DFT results

formula; space group; case; theory; remark; σ_max of the rigid traction–separation curve (estimated at the r²SCAN peak position) [GPa]
germanium telluride (GeTe); R3m; cleavage fracture on (0001) planes, polar rhombohedral structure, cut between atomic planes 2.24 Å apart, with Ge outermost on one side and Te on the other; r2SCAN+rVV10 on r2SCAN geometries; not checked against measurements; 3.51